First-principles data

Within r2SCAN, an In atom (neighbours O at 2.08, 2.10, 2.17 and 2.27 Å; H at 1.81 Å; nearest metal Zn at 3.22 Å; 1.81 Å from the defect) at an O vacancy holding two H (charge +2; as one H on metal and a hydroxyl; the missing O was bonded to 1 In and 3 Zn; nearest metals In at 1.9 Å, Zn at 2.2 Å, Zn at 2.2 Å, Zn at 2.3 Å and In at 3.3 Å) in amorphous oxide of In and Zn in the atomic ratio 1:3 (remark: such values missed their lab check, which had only other elements; a learned potential made the glass) is found to have a ¹¹⁵In nuclear quadrupole coupling constant (C_Q) of -258 MHz and an asymmetry parameter of the nuclear quadrupole interaction of 0.12. Within r2SCAN+rVV10, an N atom (in C12H29N3Ta; bonded to 2 C and Ta; one of 2 alike) of the adsorbed product of the step N-H* + Ta(NtBu)(NEt2)3 → N-Ta(NtBu)(NEt2)2* + HNEt2 on β-Si3N4(0001) with 6.0 NH2 and 6.0 NH per nm² (coverage 0.67 per nm²) (remark: the product may have lower forms) is found to have a length of the N–C bond of 1.46 Å, a length of the N–Ta bond of 1.99 Å and a vertical distance above the highest heavy atom of the adsorbate-free surface of 2.5 Å. A Cl atom (bonded to Al of the surface; one of 2 alike) of reacted SiCl2 (split into Si (on O) and 2 × Cl (on Al)) on bare (0001) surface of α-Al2O3 (coverage 0.73 × 10¹⁴ cm⁻²) was studied in r2SCAN on r2SCAN+rVV10 geometries (remark: other products may be lower), where its Cl Bader charge (ground state) equals -0.82 e, its Bader charge of Cl with the core hole (hole charge included) equals 0.03 e, its change in adsorbate Bader electron population from the ground state to the core-hole state (overestimates electron transfer) equals 0.15 and its CLS_max − CLS_min for Cl 2p3/2 over like atoms (initial state) equals 0.09 eV. Within ωB97M-V/SMD//B3LYP-D4, Si-O cleavage by aqueous acetic acid in a Si(OH)F2-OSiH3 cluster representing SiO2 (microsolvated by 3 extra waters, 1 mol/L etchant, associative route) (remark: this method missed its lab check) is found to have an E_elec(PC) rel. to isolated reactants of -23.0 kJ/mol.